Computed values

InGaZnO4 in a low-density amorphous state at 5.53 g/cm³, Zn atom (bonded to 4 O; 3.24 Å from the defect) at an O vacancy holding one H (charge -1; as H on metal; the missing O was bonded to 1 Ga and 2 Zn; nearest metals Zn at 1.8 Å, Zn at 2.5 Å, Ga at 2.7 Å, Zn at 3.4 Å and Ga at 3.8 Å) | LAK on r²SCAN geometries (remark: such values missed their lab check; a learned potential made the glass; metals trap two of the electrons, and in HSE06 such forms are almost never as stable as charge +1) | QCC C_Q for Zn-67 33.2 MHz